Simulation summary

| Compound | Space group | Case | Method | Result |
|---|---|---|---|---|
| iron arsenide Fe₃As | #194 | - | r2SCAN+rVV10 | net moment 2.05 μB per atom |
| Ta-Nb-Ru compound TaNb₂Ru₅ | #55 | Ti-on-Ta substitution, 1/4 substitution | HSE06 | density of states within about 0.4 eV of the Fermi level 0.344 states/eV per atom |